First-principles data

| Crystal | System | Theory | Remark | E<sub>ads</sub> (negative if bound) [eV] | Adsorption energy penalty vs. the clean surface (positive = weaker binding) [eV] |
|---|---|---|---|---|---|
| SiCl4 adsorbed on Si-terminated tetragonal WSi2(112) precovered with 12.1 O per nm² | 1.24 nm² cell | RPBE//rev-vdW-DF2 | the same calculation in rev-vdW-DF2 missed its lab check on clean surfaces; the surface itself rearranges; may include a further rebuilding of the surface | 0.27 | 0.04 |
| SiH2Cl2 adsorbed on Co/Si-terminated CoSi(100) precovered with 3.4 CH2CHCH2 per nm² | 1.17 nm² cell | r2SCAN+rVV10//rev-vdW-DF2 | the same calculation in rev-vdW-DF2 missed its lab check on clean surfaces; the layer rearranges into a higher form than its reference, and a lower one may exist; an adsorbed state may be short-lived; it may split as it lands; the slab's lower magnetic state isn't used | -1.37 | 0.50 |